PBEsol ΔSCF on r2SCAN+rVV10 geometries gives a surface Hf atom (bonded to 6 O, and to C and Zn of the adsorbate; 1.6 Å below the adsorbate-free surface's top heavy atom) beside intact adsorbed ZnMe2 on hydroxylated monoclinic HfO2(-111), with 2.3 terminal OH and 2.3 bridging OH per nm² (coverage 0.76 per nm²) (remark: its lab check passed, but had no case like this; less sure for a transition metal in a compound) a Hf 4f7/2 BE shift from the substrate signal of 0.17 eV.
ωB97M-V//r2SCAN+rVV10 predicts that the ligand transfer F* + Sn(acac)2 → acac* + SnF(acac), which hands acac to the added Zn atom (originally bonded to 5 F) on ZnF2(110) with one added ZnF2 unit (1.65 nm² cell) (remark: not checked against measurements) has an energy change of reaction, separated reactants to products after desorption of -1.12 eV, an energy of the adsorbed product state with respect to the separated reactants of -1.53 eV and a reaction energy of the product desorption step of 0.41 eV.
DFT-HSE06 predicts that an Al–Al defect pair (Al_Si–Al_Si) in Si2N2O [Cmc2_1] (charge -1, spin 1/2, about C1 symmetry, nucleus: Si with 1 O at 1.62 Å and 3 N at 1.71 to 1.73 Å, 1.73 Å from the atom with the most spin) (remark: the isotropic part lacks core polarization) has a Fermi-contact hyperfine coupling a for silicon-29 of 31.2 MHz and a ²⁹Si anisotropic hyperfine parameter b (with A∥ = a + 2b) of -0.44 MHz.
DFT-r2SCAN gives an O atom (bonded to 1 Ga and 2 Zn; 2.93 Å from the defect) at an O vacancy with one H 3.9 Å away (charge -1; as H on metal; the missing O was bonded to 4 Zn; the metals nearest to the vacant site are Zn at 1.6 Å, Zn at 1.8 Å, Zn at 1.9 Å, Zn at 2.1 Å and Zn at 2.9 Å) in amorphous oxide of Ga and Zn in the atomic ratio 1:2 (remark: such values missed their lab check; a learned potential made the glass; it may ionize in a larger cell; metals trap two of the electrons, and in HSE06 such forms are almost never as stable as charge +1) an electric quadrupole coupling constant C_Q of the O-17 nucleus of 5.42 MHz and an EFG asymmetry parameter η of 0.73.
r2SCAN+rVV10 predicts that the reaction O-SiH2(NHtBu)* + HCOOH → O-SiH2(O2CH)* + tBuNH2 (co-reactant's ligand exchange; following O-H* + SiH2(NHtBu)2 → O-SiH2(NHtBu)* + tBuNH2; the grafted Si is bonded to one O of the surface) on α-cristobalite SiO2(101) slab with 4.9 single Si–OH groups per square nanometer of surface (A_cell = 1.63 nm²) (remark: not checked against measurements; the by-product is still bonded) has a pre-desorption reaction energy E_rxn (vs. separated reactants) of -0.43 eV and an energy cost of releasing the product molecule from the surface into the gas phase of 0.45 eV.
r2SCAN+rVV10 predicts that wurtzite Al0.75Sc0.25N with 8.33% Mg and 8.33% Ti on the cation sublattice (stress-free, one Al28Sc12Ti4Mg4N48 SQS, most favourable unconstrained ferroelectric reversal path identified in a cell of 48 f.u.) (remark: not checked against measurements) has a barrier height for polarization switching of 45.9 meV per formula unit.
rev-vdW-DF2 predicts that the band of the W-F stretch of F bonded to Ru and W (mixed with the skeletal bend at W bonded to five F and three Ru; the lower in wavenumber of 2 such; one mode per cell) at the reacting site after the step WF6 → WF5* + F* on Ru(0001) (clean) (1.0 nm² per periodic cell) (remark: such values missed their lab check in r2SCAN+rVV10; the product may have lower forms) has a harmonic vibrational wavenumber ν̃ of 356 cm⁻¹.
DFT-HSE06 predicts that Fe on Y's site in cubic Y2O3 [Ia-3] (on the Y site with 6 O neighbours at a mean 2.28 Å, net spin 4 μB at charge +1 and 5 μB at charge 0) (remark: such barriers missed their lab check, and real ones can be far lower) has a classical barrier for electron capture at charge state +1 (configuration-coordinate diagram) of 1.67 eV.
CCSD(T) with measured sublimation enthalpies predicts that the reaction Ni(Me-amd)2(g) + 2 SiH(CH3)3(g) → Ni(s) + 2 [CH3][N]1[SiH]2[N]([CH3])[C]12[CH3](g) + 3 C2H6(g) (Me-amd: N,N'-dimethylacetamidinate) has a ΔH_298K for the reaction of 1.89 eV.
ωB97M-V/SMD//B3LYP-D4 predicts that aqueous HO2⁻ oxidizing the Si-Si bond of the silicon model cluster SiH3-SiH3 (etchant 1 mol dm⁻³, 1 additional explicit solvent water, stepwise oxidation) (remark: this method missed its lab check; in ωB97M-V/SMD it lies below a neighboring minimum, so is no barrier from that side; with so few waters the separated reactants lie too high, so the etchant seems too reactive) has a first transition-state free energy referenced to the reactants at infinite separation (silicon–oxygen bond formation, 25 °C) of 25.8 kJ/mol.
DFT-r2SCAN predicts that an O atom (bonded to 2 In and 2 Ga; to 2 In and 1 Ga without the defect; 2.81 Å from the defect) at an O vacancy with one H 2.5 Å away (charge -1; as H on metal; the missing O was bonded to 2 Ga and 1 Zn; the metals nearest to the vacant site are Ga at 1.4 Å, Zn at 1.6 Å, Ga at 2.9 Å, Ga at 3.4 Å and Zn at 3.4 Å) in amorphous mixed oxide of indium, gallium and zinc in the atomic proportions 2:3:1 (remark: not checked against measurements; a learned potential made the glass; metals trap two of the electrons, and in HSE06 such forms are almost never as stable as charge +1; without the cell's charged background, about 0.2 eV higher per unit of positive charge; with the core hole its sign may differ) has an initial-state ΔBE(O 1s) vs. the O mean in the defect-free film of -0.03 eV and an initial-state O 1s core-level binding energy shift relative to the same atom in the defect-free structure of 0.15 eV.
PBEsol on HSE06 geometries predicts that a Ga–S defect pair (Ga_As–S_As) in cubic GaAs (charge 0, spin 1/2, about C1 symmetry, nucleus: Ga with 1 Ga at 2.37 Å and 3 As at 2.46 to 2.47 Å, 2.37 Å from the atom with the most spin) (remark: sensitive to the k-mesh) has a spin density integrated over the atom's Voronoi cell of 0.005 electrons.
HSE06 ΔSCF on r2SCAN geometries gives a random atom in amorphous In-Ga-Zn oxide (In:Ga:Zn = 1:1:4) (defect-free) (remark: not checked against measurements; a learned potential made the glass) an O 1s core-level shift (CLS) from the mean O 1s BE of the defect-free film, maximum across 48 sites of 0.86 eV, a dispersion (1 s.d.) of oxygen 1s core-level shifts among 48 sites of 0.35 eV, an O 1s core-level shift (CLS) from the mean O 1s binding energy of the defect-free film, averaged over the 3 sites with 2 Ga and 1 Zn nearest neighbours of 0.48 eV, an O 1s core-level shift (CLS) from the mean O 1s binding energy of the defect-free film, averaged over the 11 sites with 1 Ga and 2 Zn nearest neighbours of -0.10 eV and an O 1s core-level shift (CLS) from the mean O 1s binding energy of the defect-free film, averaged over the 3 sites with 2 In and 2 Zn nearest neighbours of -0.20 eV.
B2GP-PLYP-D3(BJ)//ωB97X-D3(BJ) predicts that the gas-phase dissociation MgCpCl → MgCp + Cl (remark: not checked against measurements) has a dissociation energy at 0 K of 4.84 eV.
ωB97M-V//r2SCAN+rVV10 predicts that SiMe3(NHSiMe3) adsorbed on bare In0.5Ga0.5As(110) (coverage 0.51 per nm², intact) (remark: the same calculation in r2SCAN+rVV10 missed its lab check; the alloy is an ordered stand-in) has an adsorption energy E_ads (negative = exothermic) of -1.13 eV.
r2SCAN+rVV10 predicts that Br-substituted SrO-terminated tetragonal SrTiO3(001), initially bare, with 5.0 O per nm² each swapped for 2 Br (1.21 nm² slab cell) (remark: a rebuilt layer, which a real surface needn't reach) has a mean q_Bader(Sr) before modification, lifted surface Sr bonded to 4 added Br atoms of 1.61 e and a mean net Bader charge after modification, lifted surface Sr atoms bonded to 4 added Br atoms of 1.63 e.
optB88-vdW//rev-vdW-DF2 predicts that the reaction TiCpCl3* → TiCpCl2* + Cl* on Si-terminated C54-TiSi2(111) precovered with 3.3 (Cp) per nm² (slab cell with a surface area of 1.82 nm²) (remark: the same calculation in rev-vdW-DF2 missed its lab check on clean surfaces' barriers; only an estimate, as no saddle converged) has a forward barrier Ea,fwd, referenced to the adsorbed reactant of 1.12 eV and a transition-state energy referenced to the vapour-phase reactant of 0.27 eV.
r2SCAN+rVV10//rev-vdW-DF2 predicts that the reaction IrCp(CO)2* → Ir(CO)2* + (Cp)* on Ir(211) precovered with 7.7 O per nm² (slab cell with a surface area of 1.82 nm²) (remark: the same calculation in rev-vdW-DF2 missed its lab check on clean surfaces' barriers; an adsorbed state may be short-lived; the barrier may be too high, as the path starts above the reactants' lowest state; no saddle was found on the path) has a proposed-path barrier height above the adsorbed initial state of 0.31 eV.
DFT-r2SCAN predicts that F on O's site in amorphous In-Ga oxide (In:Ga = 1:2) (mean over sites) (remark: a learned potential made the glass; not checked against measurements; a lower hop is often missed; one hop doesn't show how mobile it is; the sites that gave a value needn't be typical) has a lowest F hopping barrier, q = +1 of 1.74 eV.
DFT-HSE06 predicts that K replacing Al in ordered AlSb0.75As0.25 [P-43m] (ordered alloy) (remark: spin-orbit coupling matters here, and is left out) has a (−1/−2) thermodynamic transition level above the valence band edge of 0.80 eV and a (−1/−2) thermodynamic transition level below the conduction band edge of 0.62 eV.
rev-vdW-DF2 predicts that a 6-layer stack of BN in Ab Bc Ca Bc Ca Bc stacking (stacking sequence read from the bottom up, capital letters denote anions) (remark: not checked against measurements) has an interplanar spacing across the van der Waals gap between layers 1 and 2 from the bottom of 3.272 angstrom, an interplanar spacing across the van der Waals gap between layers 2 and 3 from the bottom of 3.261 angstrom, an interplanar spacing across the van der Waals gap between layers 3 and 4 from the bottom of 3.257 angstrom, an interplanar spacing across the van der Waals gap between layers 4 and 5 from the bottom of 3.258 angstrom and an interplanar spacing across the van der Waals gap between layers 5 and 6 from the bottom of 3.272 angstrom.
rev-vdW-DF2//r2SCAN+rVV10 gives the etch step CF4(g) → CF3 (on 2 Ti) + F (on 1 Ti) (CF4 breaking its C-F bond) on bare TiN(100) (1.16 nm² cell) (remark: not checked against measurements) an activation energy Ea, referenced to the adsorbed state of 0.82 eV, a transition state energy with respect to the separated reactants of 0.62 eV, a barrier height for the reverse reaction of 2.85 eV and an effective barrier, defined as the largest rise from any state to a later state of 0.82 eV.
DFT-HSE06 predicts that Mg on Al's site next to Zn on Al's site in α-Al2O3 [R-3c] (charge -1, spin 1/2, about C1 symmetry, nucleus: O with 3 Al at 1.82 to 1.92 Å and 1 Zn at 1.95 Å, 2.66 Å from the atom with the most spin) (remark: HSE06, which gave the structure, may spread the hole too far) has a Np↑ − Np↓ in the atom's PAW sphere of 0.036 electrons.
r2SCAN+rVV10 gives a C atom (bonded to O and W, and to 3 W of the surface; C-O 1.27 Å, C-W 2.23 Å, C-surface W 2.08 to 2.65 Å) of intact adsorbed W(CO)6 on W(110) (clean surface) (surface concentration Γ = 0.88 nm⁻²) (remark: partly dissociated, with a bond stretched by over 18%; at best metastable, as a reacted form is lower) a z − z(top heavy atom of the adsorbate-free surface) of 1.7 angstrom.